Compound; System; Theory; Remark; Result
Ti on Hf's site in a stack of monoclinic HfO2(010) between TiN(001) electrodes with 7.5 more O per nm²; 10.7 Å from the electrode's outer plane at interface 2, in the monoclinic HfO2, at a site bonded to 7 O, 9.4×10¹³ per cm²; HSE06 hybrid DFT; one site in one model; "charge state of the defect when the electrode sets the Fermi level 0.00 e; Bader electrons gained by the electrode from the defect -0.01; nearest-neighbor distance of the Ti atom, to O 1.840 Å; QTAIM atomic charge of Ti 2.43 e"
H on O's site in a stack of amorphous HfO2 between Ru(0001) electrodes; interface #1, 9.0 Å from the electrode's outermost atomic layer, in amorphous HfO2, CN = 3 (Hf), 10.5×10¹³/cm²; HSE06 hybrid DFT; "one site in one model; includes another atom's leaving its site; run without spin"; "charge state of the defect when the electrode sets the Fermi level 3 e; Bader electrons gained by the electrode from the defect 1.16; nearest-neighbor distance of the H atom, to O 0.990 Å; QTAIM atomic charge of H 0.62 e"